Computed values

Compound; Case; Method; Remark; Electric quadrupole coupling constant C_Q of the O-17 nucleus [MHz]
amorphous InGaZnO4 quenched at 270 K/ps; "O atom (bonded to 2 In and 1 Ga; 2.73 Å from the defect) at an O vacancy holding two H (charge 0; as two H on metals; the missing O was bonded to 2 In and 2 Ga; nearest metals Ga at 1.8 Å, In at 2.1 Å, Ga at 2.4 Å, In at 2.5 Å and In at 3.6 Å)"; HSE06 on r²SCAN geometries; "such values missed their lab check; a learned potential made the glass"; 4.82